OH-terminated α-cristobalite SiO₂(101) with 4.9 single Si-OH groups per nm², band of the Si-O stretch of O bonded to Hf and Si (mixed with the symmetric Hf-O stretch of O bonded to Hf and Si; the higher in wavenumber of 2 such; one mode per cell) at the reacting site after the step Hf-O-H* + SiH3(NiPr2) → Hf-O-SiH3* + HNiPr2 (earlier: HfCl4 binds at O-H and loses Cl as HCl, then H2O replaces the grafted group's Cl with OH, releasing HCl (three times)), cell area 1.6 nm²; DFT-PBEsol (remark: not checked against measurements; the product may have lower forms; rough, from few k-points); absolute IR intensity A per cell (E ∥ surface, both directions summed): 280 km/mol